Crystal	Case	Theory	Remark	Result
gaseous (COF)2	name: oxalyl fluoride	G0W0@ωB97X-D3(BJ)//ωB97X-D3(BJ)	not checked against measurements	binding energy of occupied level 11 (counted from the highest, with levels of like energy grouped) 20.8 eV; binding energy of occupied level 12 (counted from the highest, with levels of like energy grouped) 22.1 eV; binding energy of occupied level 13 (counted from the highest, with levels of like energy grouped) 24.7 eV; binding energy of occupied level 14 (counted from the highest, with levels of like energy grouped) 34.8 eV; binding energy of occupied level 15 (counted from the highest, with levels of like energy grouped) 40.2 eV
gaseous C2F3I	name: trifluoroiodoethylene	G0W0@ωB97X-D3(BJ)//ωB97X-D3(BJ)	not checked against measurements	binding energy of occupied level 11 (counted from the highest, with levels of like energy grouped) 20.4 eV; binding energy of occupied level 12 (counted from the highest, with levels of like energy grouped) 21.7 eV; binding energy of occupied level 13 (counted from the highest, with levels of like energy grouped) 22.9 eV; binding energy of occupied level 14 (counted from the highest, with levels of like energy grouped) 26.0 eV; binding energy of occupied level 15 (counted from the highest, with levels of like energy grouped) 39.0 eV; binding energy of occupied level 16 (counted from the highest, with levels of like energy grouped) 40.3 eV
gaseous GeMe3(vinyl)	name: trimethyl(vinyl)germane	G0W0@ωB97X-D3(BJ)//ωB97X-D3(BJ)	not checked against measurements	binding energy of occupied level 11 (counted from the highest, with levels of like energy grouped) 22.0 eV; binding energy of occupied level 12 (counted from the highest, with levels of like energy grouped) 22.8 eV; binding energy of occupied level 13 (counted from the highest, with levels of like energy grouped) 24.0 eV